Calculated properties

As4Mn3Ni (P2/m, no. 10); DFT-r2SCAN; mean atomic volume 16.2 Å^3/atom
MgNiSi2 (Cmcm, no. 63); DFT-r2SCAN; mean atomic volume 13.8 Å^3/atom
MnFe3 (I4/mmm); DFT-r2SCAN; mean atomic volume 12.3 Å^3/atom
O12PtTe3Tl2 (R-3m, no. 166); DFT-r2SCAN; mean atomic volume 14.3 Å^3/atom
BrPaSSe (P3m1, no. 156); r²SCAN+rVV10; mean atomic volume 29.2 Å^3/atom
Cd2Na14O9 (P-3, no. 147); DFT-r2SCAN; mean atomic volume 14.7 Å^3/atom
P5SeSr8 (I-4, no. 82); r²SCAN+rVV10; mean atomic volume 28.1 Å^3/atom
La3Ni2Rh4 (P-1); DFT-r2SCAN; mean atomic volume 17.8 Å^3/atom
SeY8 (P-62m, no. 189); DFT-r2SCAN; mean atomic volume 31.0 Å^3/atom
Mg8Cu (I4/mmm); DFT-r2SCAN; mean atomic volume 20.7 Å^3/atom
CeNa3Se6Ti2 (C2/m, no. 12); DFT-r2SCAN; mean atomic volume 23.7 Å^3/atom
Sr2AuZn2 (Amm2); DFT-r2SCAN; mean atomic volume 26.7 Å^3/atom
F6Fr2KNi (I4/mmm, no. 139); r²SCAN+U; mean atomic volume 18.4 Å^3/atom
Ga2InZn (P4/mmm, no. 123); DFT-r2SCAN; mean atomic volume 19.2 Å^3/atom
Au8Ca3Sn3 (C2/m, no. 12); DFT-r2SCAN; mean atomic volume 22.1 Å^3/atom
NbTaW2 (P4/mmm, no. 123); DFT-r2SCAN; mean atomic volume 16.8 Å^3/atom